harmonic transition-state theory on rev-vdW-DF2 gives the decomposition of surface-bound CH3O to surface-bound CH3 and oxygen adatom on Ru(0001) (remark: this method missed its lab check on barriers) a decadic logarithm of the forward rate coefficient in s⁻¹ at 200 °C of 0.4, a decadic logarithm of the forward rate coefficient in s⁻¹ at 300 °C of 2.6, a decadic logarithm of the forward rate coefficient in s⁻¹ at 400 °C of 4.2 and a log₁₀(k_−1/s⁻¹), reverse step, per site with θ = 1 for each reacting adsorbate, T = 300 °C of -6.7.